Calculated properties

Task: estimate the RPBE result for Th5PSe4(101) surface in C2/m.
Answer: adsorption energy of intact N2 (RPBE) -0.40 eV

Q: What does RPBE give for Mn4FeGa(001) surface in C2/m?
A: The adsorption energy of intact N2 (RPBE) is -0.31 eV.

Task: estimate the RPBE result for the (001) surface of SrZnAl in C2/m.
Answer: adsorption energy of intact N2 (RPBE) -0.13 eV

Q: What does RPBE give for the (001) surface of Dy5BS4 in I4/m?
A: The adsorption energy of intact N2 (RPBE) is -1.02 eV.

Q: What does RPBE give for TaRe2B(010) surface in Cmcm?
A: The adsorption energy of intact N2 (RPBE) is -1.00 eV.

Q: What does RPBE give for the (10-10) surface of Cr2GaC in P63/mmc?
A: The adsorption energy of intact N2 (RPBE) is -0.37 eV.

Q: What does RPBE give for Hf3BN2(010) surface in Cmcm?
A: The adsorption energy of intact N2 (RPBE) is -0.20 eV.

Q: What does RPBE give for Mn3Fe(110) surface in Pmmm?
A: The adsorption energy of intact N2 (RPBE) is -0.58 eV.

Task: estimate the RPBE result for Mn3FeCo4(001) surface in P4/mmm.
Answer: adsorption energy of intact N2 (RPBE) -0.19 eV

Q: What does RPBE give for Ba2Rh5Sn4(010) surface in Fmmm?
A: The adsorption energy of intact N2 (RPBE) is -1.17 eV.

Task: estimate the RPBE result for α-ZrSi(210) surface in Pnma.
Answer: adsorption energy of intact N2 (RPBE) -0.34 eV

Q: What does RPBE give for BaAg5(10-10) surface in P6/mmm?
A: The adsorption energy of intact N2 (RPBE) is -0.09 eV.

Q: What does RPBE give for Gd2NiP2(10-14) surface in P63/mmc?
A: The adsorption energy of intact N2 (RPBE) is -0.64 eV.

Task: estimate the RPBE result for CaIrAl4Si2(001) surface in P4/mmm.
Answer: adsorption energy of intact N2 (RPBE) -0.16 eV

Q: What does RPBE give for the (101) surface of Hf2Cu2In in P42/mnm?
A: The adsorption energy of intact N2 (RPBE) is -1.05 eV.

Task: estimate the RPBE result for the (10-10) surface of Hf3ZrN4 in P63/mmc.
Answer: adsorption energy of intact N2 (RPBE) -0.86 eV